First-principles data

## a-Si₃N₄ with 4.3 NH₂/nm² and 4.3 NH/nm², reaction Mo(CO)6 → MoC6O6(NH2)* (in which the surface's Si-N bond parts, with what it took from the surface in brackets) at a full inhibitor layer of HCOOH (bound by HCOOH + NH2* → CHO2* + NH3; 4.3 per nm²), less one molecule per cell,, at a gas pressure of 10 Pa, in a 1.16 nm² simulation cell
transition-state theory on optB88-vdW//r2SCAN+rVV10 results
remark: not checked against measurements; an unconfirmed saddle; its edge-sharing tetrahedra may be unusually reactive; one patch of a glass that a learned potential made; the slab has a lower form; with estimated vibrations
log10 of the net rate per site in s⁻¹, ignoring competing reactions (150 °C): -10.0
log10 of the net rate per site in s⁻¹, ignoring competing reactions (250 °C): -8.5
log10 of the net rate per site in s⁻¹, ignoring competing reactions (350 °C): -7.5

## amorphous HfO2 with 6.7 OH per nm², reaction [C4H9S]* + HfI4 → I* + [C4H9S]HfI3 at a full inhibitor layer of butanethiol (bound by BuSH + OH* → C4H9S* + H2O; 3.3 per nm²), less one molecule per cell,, 1.19 nm² cell, gas at 10 Pa
transition-state theory on rev-vdW-DF2//r2SCAN+rVV10 results
remark: not checked against measurements; from a constrained structure, not a true saddle; in the adsorbed product the ligand only bridges to the surface; one patch of a glass that a learned potential made; with estimated vibrations
log10 of the net rate per site in s⁻¹, ignoring competing reactions (150 °C): 2.9
log10 of the net rate per site in s⁻¹, ignoring competing reactions (250 °C): 3.8
log10 of the net rate per site in s⁻¹, ignoring competing reactions (350 °C): 3.8

## TiN(100) (clean surface), reaction Ru(EtCp)2 → C14H17Ru* + H* (by C-H scission, on the surface's metal atoms; Ru(EtCp)2 = bis(ethylcyclopentadienyl)ruthenium) at a full inhibitor layer of trimethoxy(phenyl)silane (bound by SiPh(OMe)3 → SiC8H11O2* + CH3O*; 1.1 per nm²), less one molecule per cell,, at a gas pressure of 10 Pa, in a 1.78 nm² simulation cell
transition-state theory on r2SCAN+rVV10 results
remark: not checked against measurements; assumes that the H is carried off; from a constrained structure, not a true saddle; other bonds change too; with estimated vibrations
log10 of the net rate per site in s⁻¹, ignoring competing reactions (150 °C): 2.1
log10 of the net rate per site in s⁻¹, ignoring competing reactions (250 °C): 1.7
log10 of the net rate per site in s⁻¹, ignoring competing reactions (350 °C): 1.3

## bare Cu(111), reaction [C11H19O2]* + Ru(tmm)(CO)3 → [C11H19O2]Ru(tmm)(CO)2* + CO (Ru(tmm)(CO)3 = tricarbonyl(trimethylenemethane)ruthenium) at a full inhibitor layer of 2,2,6,6-tetramethyl-3,5-heptanedione (enol) (bound by Hthd → C11H19O2* + ½ H2; 1.3 per nm²), 1.48 nm² cell, gas at 10 Pa
transition-state theory on r2SCAN+rVV10 results
remark: not checked against measurements; from a constrained structure, not a true saddle; with estimated vibrations
log10 of the net rate per site in s⁻¹, ignoring competing reactions (150 °C): -17.0
log10 of the net rate per site in s⁻¹, ignoring competing reactions (250 °C): -13.8
log10 of the net rate per site in s⁻¹, ignoring competing reactions (350 °C): -11.6

## OH-terminated amorphous Al₂O₃ (7.2 OH nm⁻²), reaction SiH3Cl → SiH3* + Cl*, at a gas pressure of 10 Pa, in a 1.11 nm² simulation cell
transition-state theory on r2SCAN+rVV10 results
remark: this method missed its lab check on sticking probabilities; a lower path may exist; a product has no bond to the surface, and might desorb; includes a surface proton's move; one patch of a glass that a learned potential made; the product can fall back, so it assumes a further step that takes 1 s; the slab has a lower form; with estimated vibrations
log10 of the net rate per site in s⁻¹, ignoring competing reactions (150 °C): -3.9
log10 of the net rate per site in s⁻¹, ignoring competing reactions (250 °C): -4.0
log10 of the net rate per site in s⁻¹, ignoring competing reactions (350 °C): -5.5
log10 of the net rate per site in s⁻¹, ignoring competing reactions (450 °C): -6.6

## clean Ru(0001), reaction Ru(chd)(CO)3 → Ru(chd)(CO)2* + CO* (Ru(chd)(CO)3 = tricarbonyl(1,3-cyclohexadiene)ruthenium) at a full inhibitor layer of aniline (bound by aniline → C6H6N* + ½ H2; 1.9 per nm²), less one molecule per cell,, at a gas pressure of 10 Pa, in a 1.57 nm² simulation cell
transition-state theory on optB88-vdW//r2SCAN+rVV10 results
remark: not checked against measurements; with estimated vibrations
log10 of the net rate per site in s⁻¹, ignoring competing reactions (150 °C): 4.2
log10 of the net rate per site in s⁻¹, ignoring competing reactions (250 °C): 4.1
log10 of the net rate per site in s⁻¹, ignoring competing reactions (350 °C): 4.0

## a-WO₃ with 4.1 OH/nm² (W native oxide model), reaction MoCl5 → MoCl4* + Cl* at a full inhibitor layer of (dimethylamino)trimethylsilane (bound by SiMe3(NMe2) + H* → SiC3H9* + C2H7N; 2.7 per nm²), at a gas pressure of 10 Pa, in a 1.46 nm² simulation cell
transition-state theory on r2SCAN+rVV10 results
remark: not checked against measurements; a higher saddle may lie on the way; a surface atom is drawn up, over an unknown barrier; an unconfirmed saddle; one patch of a glass that a learned potential made; the product can fall back, so it assumes a further step that takes 1 s; with estimated vibrations
log10 of the net rate per site in s⁻¹, ignoring competing reactions (250 °C): -11.2
log10 of the net rate per site in s⁻¹, ignoring competing reactions (400 °C): -11.7
log10 of the net rate per site in s⁻¹, ignoring competing reactions (550 °C): -12.0

## Ge(100)-2×1:H, with a single H on every dimer atom, reaction Ge-H* + Ge2H6 → Ge-GeH2(GeH3)* + H2, at a gas pressure of 10 Pa, in a 1.28 nm² simulation cell
transition-state theory on ωB97M-V//r2SCAN+rVV10 results
remark: r2SCAN+rVV10 missed its lab check on sticking probabilities; a lower path may exist
log10 of the net rate per site in s⁻¹, ignoring competing reactions (150 °C): -20.2
log10 of the net rate per site in s⁻¹, ignoring competing reactions (250 °C): -16.3
log10 of the net rate per site in s⁻¹, ignoring competing reactions (350 °C): -13.6
log10 of the net rate per site in s⁻¹, ignoring competing reactions (450 °C): -11.6

## clean W(110), reaction SiMe3(OMe) → SiMe3* + OMe* (SiMe3(OMe) = methoxytrimethylsilane), at a gas pressure of 10 Pa, in a 1.13 nm² simulation cell
transition-state theory on optB88-vdW//r2SCAN+rVV10 results
remark: r2SCAN+rVV10 missed its lab check on sticking probabilities; the product can fall back, so it assumes a further step that takes 1 s; with estimated vibrations
log10 of the net rate per site in s⁻¹, ignoring competing reactions (150 °C): 0.1
log10 of the net rate per site in s⁻¹, ignoring competing reactions (250 °C): -0.6
log10 of the net rate per site in s⁻¹, ignoring competing reactions (350 °C): -1.3
log10 of the net rate per site in s⁻¹, ignoring competing reactions (450 °C): -3.0

## amorphous TiO2 with 4.1 OH per nm², reaction O-H* + MoO2Cl2 → O-MoO2Cl* + HCl at a full inhibitor layer of bis(dimethylamino)dimethylsilane (bound by SiMe2(NMe2)2 + H* → SiC4H12N* + C2H7N; 2.0 per nm²), 1.46 nm² cell, gas at 10 Pa
transition-state theory on r2SCAN+rVV10 results
remark: not checked against measurements; one patch of a glass that a learned potential made; with estimated vibrations
log10 of the net rate per site in s⁻¹, ignoring competing reactions (250 °C): 0.0
log10 of the net rate per site in s⁻¹, ignoring competing reactions (400 °C): 0.0
log10 of the net rate per site in s⁻¹, ignoring competing reactions (550 °C): 0.0

## hydroxylated m-ZrO₂(-111) surface (4.5 bridging OH/nm²), reaction O-H* + Ru(EtCp)2 → O-Ru(EtCp)* + EtCpH (Ru(EtCp)2 = bis(ethylcyclopentadienyl)ruthenium) at a full inhibitor layer of aniline (bound by aniline + OH* → C6H6N* + H2O; 2.3 per nm²), at a gas pressure of 10 Pa, in a 1.33 nm² simulation cell
transition-state theory on r2SCAN+rVV10 results
remark: not checked against measurements; from a constrained structure, not a true saddle; with estimated vibrations
log10 of the net rate per site in s⁻¹, ignoring competing reactions (150 °C): -14.3
log10 of the net rate per site in s⁻¹, ignoring competing reactions (250 °C): -12.0
log10 of the net rate per site in s⁻¹, ignoring competing reactions (350 °C): -10.3

## H/Si₀.₅Ge₀.₅(100)-(2×1) (two H per dimer, one on each atom), reaction Si-H* + AsH3 → Si-AsH2* + H2, at a gas pressure of 10 Pa, in a 1.22 nm² simulation cell
transition-state theory on r2SCAN+rVV10 results
remark: this method missed its lab check on sticking probabilities; one random arrangement of the alloy; with estimated vibrations
log10 of the net rate per site in s⁻¹, ignoring competing reactions (150 °C): -19.9
log10 of the net rate per site in s⁻¹, ignoring competing reactions (250 °C): -15.7
log10 of the net rate per site in s⁻¹, ignoring competing reactions (350 °C): -12.9
log10 of the net rate per site in s⁻¹, ignoring competing reactions (450 °C): -10.9